Simulation summary

At the r²SCAN+DMFT at 600 K with a fixed double counting level, Au2FePd in P4/mmm (double counting: fixed, bands: r2scan, kelvin: 600) shows a magnetic-ion contribution to the states at the poorer edge of the DMFT gap (0 if there is no gap or a wide band sets it) of 0.00 % and a site-averaged persistent magnetic moment μ_Fe in DMFT of 2.84 μB. At the PET-MAD, harmonic, on a structure that the potential relaxed and DFT didn't level, Bi2S5Sn in P2_1/m shows a lowest Γ-point optical phonon frequency from a machine-learned potential (negative if imaginary) of -14 cm-1, a highest Γ-point phonon frequency without LO-TO splitting (machine-learning potential) of 344 cm-1, a lowest vibrational wavenumber among modes that double the unit cell (machine-learned force field, negative when imaginary) of -16 cm-1, a most negative phonon frequency (MLIP, 0 if no imaginary modes) of -16 cm-1 and a maximum phonon frequency (machine-learning potential) of 344 cm-1. According to r²SCAN+U+rVV10, Ti2GeO5 in Imma has an average volume per atom of 11.9 Å³/atom. At the r2SCAN level, the (100) surface of γ′-Fe3NPt shows a γ_surf of 1.78 J/m^2.